triclinic ordered Hf0.25Zr0.25Ti0.5S2 (space group P-1) was studied in rVV10, where its volume equals 21.3 Å^3/atom.
Bi substituting for Sb (Bi_Sb) (9-fold site) in tetragonal Ti2SiSb3 (space group P-4m2) (sublattice concentration 1/12) was studied in HISS+SOC, where its electronic DOS in a window of about ±0.4 eV centered on the Fermi energy equals 0.294 states/eV per atom.
Within HSE06, As substituting for Sn (As_Sn) in tetragonal HfPd9Sn2 (space group P4/mmm) (sublattice concentration 1/4) (remark: doubtful: it includes the strain energy of another functional's geometry) is found to have a substitution energy E_sub of 1.60 eV.
Within PBEsol, a (110) film of Sr2Sn2Bi (about 9 Å thick (on the ordered crystal's own axes), with In for the outermost Sn) is found to have an electronic DOS in a window of about ±0.2 eV centered on the Fermi energy of 0.594 states/eV per atom.
Within HSE06, Pt6AuCu5 (space group Immm) (remark: doubtful: it includes the strain energy of another functional's geometry) is found to have a formation energy from the elements of -0.13 eV atom⁻¹.
Within r²SCAN, the (11-20) facet of rhombohedral In3Al2N2P3 (space group R3m) (film thickness 7.6 Å) is found to have an average nearest-neighbor distance of 2.179 angstrom, a slab thickness between the outermost nuclei of 6.922 angstrom and a shortest interatomic distance d_min of 1.790 angstrom.
Within HSE06, the (100) surface of Pb5Se2Te3 (space group Immm) (6.7 Å film) (remark: doubtful: the cells may differ in a second way, such as a distortion that only some of them made, so their differences needn't come from the stated change) is found to have a valence band maximum below the vacuum level of 4.84 eV.
Within PET-MAD-S 1.6 (machine-learned potential), a neutral Zr vacancy (V_Zr) (site 2 of 2) in hexagonal Zr4InC2Se (space group P-6m2) (32 atoms per supercell, pure elements as reference) is found to have a defect formation enthalpy ΔHf of 4.93 eV.
The (10-10) facet of hexagonal PdNiSn (space group P-62m) (film thickness 18.4 Å) was studied in r²SCAN, where its electronic DOS in a window of about ±0.2 eV centered on the Fermi energy equals 0.385 states/eV per atom.
Within r²SCAN-L, Zr substituting for Ti (Zr_Ti) (next to 9 Pd and 5 Ti) in tetragonal Ti3Pd5 (space group P4/mmm) (sublattice concentration 1/12) is found to have an electronic DOS in a window of about ±0.4 eV centered on the Fermi energy of 0.748 states/eV per atom.
Within rMS-RPBEl, the (001) facet of orthorhombic Ti2MoGe6 (space group C222) (film thickness 6.7 Å) is found to have an electronic DOS in a window of about ±0.2 eV centered on the Fermi energy of 0.870 states/eV per atom.
A neutral La vacancy (V_La) (14-fold site) in trigonal La9In3C2 (space group P-3m1) (28 atoms per supercell, pure elements as reference) was studied in HSE06 (remark: doubtful: it includes the strain energy of another functional's geometry), where its defect formation enthalpy ΔHf equals 2.27 eV.